Calculated properties

A (001) slab of NbV₆Mo₂ (slab thickness of about 9 Å, indexed in the ordered cell, V atoms nearest the surface replaced with Cr) was studied in PBEsol, where its density of states within about 0.2 eV of the Fermi level equals 1.202 states/eV per atom.

Within r²SCAN, Pd₅Sn(110) surface (space group Cmme) (slab thickness = 6.8 Å) is found to have a density of states within about 0.2 eV of the Fermi level of 0.863 states/eV per atom.

The (10-10) surface of PdAg3 (space group P63/mmc) (9.8 Å film) was studied in HISS (remark: doubtful), where its density of states within about 0.2 eV of the Fermi level equals 0.264 states/eV per atom.

Sc5Co4Pd (space group P4/mmm) was studied in r²SCAN, where its density of states within about 0.2 eV of the Fermi level equals 0.578 states/eV per atom.